With harmonic transition-state theory on rev-vdW-DF2, we obtain for the elementary step hfac* + N2H4* → H(hfac)* + NH2NH* over Rh(100) (Hhfac: hexafluoroacetylacetone (enol), hfac: hexafluoroacetylacetonate) (remark: this method missed its lab check on barriers) a log10 of the backward rate constant in site⁻¹ s⁻¹ at 300 °C and unit coverages of 9.4. Calculations on the reaction AlH(CH3)2Cl* → AlH(CH3)2* + Cl* on Al/Cu-terminated θ-CuAl2(101) with harmonic transition-state theory on RPBE//rev-vdW-DF2 yield a log10 of the backward rate constant in site⁻¹ s⁻¹ at 300 °C and unit coverages of 10.0. With harmonic transition-state theory on rev-vdW-DF2, we obtain for CH3CH2I(a) → C2H5(a) + I(a) on the Ru(0001) surface with a preadsorbed oxygen density of 9.8 atoms/nm² (1.02 nm² cell) (remark: this method missed its lab check on clean surfaces' barriers; the layer rearranges into a higher form than its reference, and a lower one may exist; a structure isn't fully relaxed) a log10 of the backward rate constant in site⁻¹ s⁻¹ at 300 °C and unit coverages of 3.3. With harmonic transition-state theory on optB88-vdW//rev-vdW-DF2, we obtain for Si2H6(ads) → SiH3SiH2(ads) + H(ads) on acetylacetonate-covered Mo(110) (2.3 ligands/nm²) (1.75 nm² cell, acac: acetylacetonate) (remark: the same calculation in rev-vdW-DF2 missed its lab check on clean surfaces' barriers; an adsorbed state may be short-lived; the layer has a lower arrangement that the search missed; further bonds break past the saddle) a log10 of the backward rate constant in site⁻¹ s⁻¹ at 300 °C and unit coverages of 3.5.